First-principles data

| crystal | space group | system | theory | remark | result |
|---|---|---|---|---|---|
| rhombohedral lanthanum aluminate | - | Mg_Al-H_i complex | r²SCAN | a level of Mg_Al–H_i may be missing | ε(2−/0) − Ev 3.62 eV |
| RhSbS3 | Pnma | Rh_i | HSE | - | ε(2+/3+) − Ev 0.36 eV; Ec − ε(2+/3+) 0.88 eV; ε(−/0) − Ev 0.64 eV; Ec − ε(−/0) 0.60 eV |
| Ca2HfZrO6 | P21/c | Ca vacancy | r²SCAN with HSE06 band edges | further charges may be stable | ε(2+/3+) − Ev 0.60 eV |
| Ga4Sb3As | I-42m | O_Sb, site 4d at 0 0.5 0.25 | HSE | - | ε(−/+) − Ev 0.24 eV; Ec − ε(−/+) 0.63 eV |
| Hf3ZrO8 | I-42m | Nb_Hf, site 2a at 0 0 0 | r²SCAN with HSE06 band edges | - | ε(0/+) − Ev 4.23 eV; Ec − ε(0/+) 1.93 eV; Ec − ε(−/0) 1.54 eV |
| BaGaSnH | P3m1 | V_H | HSE | - | ε(0/+) − Ev 0.36 eV; Ec − ε(0/+) 0.46 eV; ε(−/0) − Ev 0.54 eV; Ec − ε(−/0) 0.28 eV |
| Al0.25Hf0.125O0.625 glass | - | Cu_Al, mean over sites | HSE | this method failed its lab check; a learned potential made the glass; the carrier often lies away from the defect | ε(0/+) − Ev 1.08 eV; Ec − ε(0/+) 4.65 eV; ε(−/+) − Ev 1.21 eV; Ec − ε(−/+) 4.52 eV |
| InGa3N4 | Cm | N_i | r²SCAN with HSE06 band edges | - | ε(2+/3+) − Ev 0.12 eV; Ec − ε(2+/3+) 2.06 eV; ε(+/2+) − Ev 0.38 eV |
| zinc-blende GeSi | F-43m | Cu_Si | DD-RSH-CAM | - | ε(−/0) − Ev 0.41 eV; Ec − ε(−/0) 0.59 eV; ε(2−/−) − Ev 0.82 eV; Ec − ε(2−/−) 0.19 eV |
| WN2 (tungsten dinitride) | Fd-3m | Ta_W | HSE | - | ε(−/0) − Ev 0.19 eV; Ec − ε(−/0) 1.19 eV |
| CaZnSi2O6 clinopyroxene | - | V_Si | HSE | - | ε(+/2+) − Ev 0.49 eV |
| CuCdGaS3 | Cm | Cu on Cd's site | DD-RSH-CAM | - | ε(−/0) − Ev 1.06 eV; Ec − ε(−/0) 0.94 eV |